La3CoGa10 [Pmmm, No. 47] by r2SCAN -> 5d orbital population per La atom (occupied states) 2.1, mean energy of the filled lanthanum 5d states measured from the Fermi level -2.12 eV, 4f orbital population per La atom (occupied states) 0.1, mean energy of the filled lanthanum 4f states measured from the Fermi level -1.49 eV, 3d orbital population per Co atom (occupied states) 8.0, mean energy of the filled cobalt 3d states measured from the Fermi level -1.18 eV
V2PtN [Cmcm, No. 63] by r2SCAN -> V/N 12 Å³/atom
Na2CeCoF8 [P2/m] by r²SCAN+U -> 5d orbital population per Ce atom (occupied states) 1.1, barycentre of the filled part of the Ce 5d band referenced to the valence band edge E_v -4.87 eV, 4f orbital population per Ce atom (occupied states) 0.8, barycentre of the filled part of the Ce 4f band referenced to the valence band edge E_v -3.43 eV, 3d orbital population per Co atom (occupied states) 7.1, barycentre of the filled part of the Co 3d band referenced to the valence band edge E_v -2.09 eV
MnZrNbO6 [P42nm, No. 102] by r²SCAN+U -> m*_DOS (electrons) 17 m_0, N_C (300 K) 1.7e+21 per cm³, spacing of the two lowest conduction bands in the spin channel of the CBM 0.00 eV, hole mass 5.1 m_0, m_dh* 9.4 m_0, effective valence band density of states (300 K) 7.2e+20 per cm³
AlWO4 [C2/m, No. 12] by r²SCAN+U -> mean Al Bader volume 3.2 Å3, mean W Bader volume 9.3 Å3, mean O Bader volume 11.7 Å3
SrAgGa6 [P4/mmm, No. 123] by r2SCAN -> optical reflectivity R at 450 nm 60 %, optical reflectivity R at 550 nm 61 %, optical reflectivity R at 633 nm 58 %, optical reflectivity R at 650 nm 58 %
CsHg2S2Br [Pmmn, No. 59] by r²SCAN+rVV10 -> shortest Hg–S distance 2.34 angstrom, shortest Cs–S distance 3.40 angstrom, shortest Hg–Br distance 3.73 angstrom
NaCrP2S7 [C2, No. 5] by r²SCAN shifted to the HSE06 gap -> refractive index at 589 nm normal to the ab plane 2.24, refractive index along the b axis at 589 nm 2.41, refractive index n_a at 589 nm 2.48